Computed values

low-density a-InGaZnO4 (ρ = 5.24 g/cm³), O atom (neighbours Ga at 1.85 Å (which has 4 O), Ga at 1.91 Å (5 O), Ga at 1.92 Å (4 O)), pristine structure from quench run 2
functional: r²SCAN
remark: not checked against measurements; a learned potential made the glass
ΔEB(O 1s, initial state) with respect to the pristine-film O average: 0.47 eV